Calculated properties

According to DFT-LDA, NiAuSn3 (P21/c) (remark: doubtful: it includes the strain energy of another functional's geometry) has a formation energy of -0.09 eV per atom.
At the hybrid DFT (HSE06) level, BaO2 (Cmce, orthorhombic) (remark: doubtful: it includes the strain energy of another functional's geometry) shows a formation energy of -1.91 eV per atom. In experiments on BaO2 (I4/mmm), the formation enthalpy is -628 kJ/mol.
At the hybrid DFT (HSE06) level, AlSiO3 (P-31m, trigonal) shows a formation energy of -2.86 eV per atom.
According to DFT (r2SCAN), Ca2Al2O5 (Ima2) has a formation energy of -3.35 eV per atom. Experimentally, Ca2Al2O5 (amorphous) has a formation enthalpy of -695 kcal/mol (298 K, glass).
According to hybrid DFT (HSE06), Ir3Rh3Pt2Al8 (Fmm2, orthorhombic) has a formation energy of -1.20 eV per atom.
At the hybrid DFT (HSE06) level, CaSnZnCdO4 (Pm, monoclinic) shows a formation energy of -1.64 eV per atom.
At the DFT (r2SCAN) level, Sc3CoAu2 (P4/mmm) shows a formation energy of -0.70 eV per atom.
According to rMS-RPBEl, SrAgAl5Ga (P4mm, tetragonal) has a formation energy of -0.22 eV per atom.
At the DFT (PBEsol) level, Nb4Mn6SiGe (P-3m1, trigonal) shows a formation energy of -0.39 eV per atom.
According to hybrid DFT (HSE06), Ag3AuS2 (Ibam) has a formation energy of -0.12 eV per atom.
At the r2SCAN+D3(BJ) level, a sheet of Zr2NbSe6 (C2/m) (1 layer) shows a formation energy of -1.24 eV per atom.
According to PBEsol+D3, Ba3Pb5O8 (I4mm) (remark: doubtful: it includes the strain energy of another functional's geometry) has a formation energy of -1.74 eV per atom.